DFT results

a learned potential predicts that a-Al16Y14.2La6.7Si2.6O60.5 has a density of 4.445 g/cm³, a number density of 72.97 atoms/nm³ and a mean coordination of the cations of 5.519.

r2SCAN with HSE06's shift predicts that a-Zr17Ti16.3O66.7 (remark: a learned potential made the glass) has a calculated Tauc gap of 4.21 eV and a refractive index at 633 nm of 2.292.

r2SCAN+rVV10 gives amorphous silicon-antimony-phosphorus-tellurium (10 at.% Si, 50 at.% Sb, 8 at.% P and 32 at.% Te) (remark: a learned potential made the glass) a density of 5.506 g/cm³, a Young's modulus of 25.9 GPa, a mean coordination of 2.90, a mean bond length of 2.759 Å and a formation energy of 0.0523 eV/atom.

r2SCAN+rVV10 predicts that a-ZTO (Zn:Sn = 80:20) (remark: a learned potential made the glass) has a density of 5.867 g/cm³, a Young's modulus of 99.0 GPa, a mean coordination of the cations of 4.51, a mean bond length of 2.004 Å and a formation energy of -1.61 eV/atom.

r2SCAN with HSE06's shift predicts that amorphous B50Si36Al8Ca6 oxide (remark: a learned potential made the glass) has a calculated Tauc gap of 7.54 eV and a refractive index at 633 nm of 1.481.

r2SCAN+rVV10 predicts that amorphous silicon-arsenic-tellurium-selenium (8 at.% Si, 27 at.% As, 40 at.% Te and 25 at.% Se) (remark: a learned potential made the glass) has a density of 4.804 g/cm³, a Young's modulus of 17.4 GPa, a mean coordination of 2.47, a mean bond length of 2.542 Å and a formation energy of -0.0192 eV/atom.

r2SCAN with HSE06's shift gives a-Si25.7Mg14.5O47.9N12 (remark: a learned potential made the glass) a calculated Tauc gap of 5.55 eV and a refractive index at 633 nm of 1.671.

r2SCAN with HSE06's shift gives amorphous As5Se82Te13 (remark: a learned potential made the glass) a refractive index at 1550 nm of 3.007.

r2SCAN+rVV10 predicts that amorphous Zn50W20Si18Ge12 oxide (remark: a learned potential made the glass) has a density of 5.072 g/cm³, a Young's modulus of 64.8 GPa, a mean coordination of the cations of 4.38, a mean bond length of 1.863 Å and a formation energy of -2.08 eV/atom.

r2SCAN with HSE06's shift gives a-Zn27.1Sn8.5Si6.8O57.6 (remark: a learned potential made the glass) a refractive index at 633 nm of 1.925.

r2SCAN+rVV10 predicts that amorphous Ge20Ag10Se50Te20 (remark: a learned potential made the glass) has a density of 5.192 g/cm³, a Young's modulus of 23.0 GPa, a mean coordination of 2.95, a mean bond length of 2.553 Å and a formation energy of -0.0725 eV/atom.

r2SCAN+rVV10 gives a-B0.385C0.615:H (9 at.% H, 2.450 g/cc) (remark: a learned potential made the glass) a Young's modulus of 359 GPa, a mean coordination of 3.92, a mean bond length of 1.590 Å and a pressure of 4.5 GPa.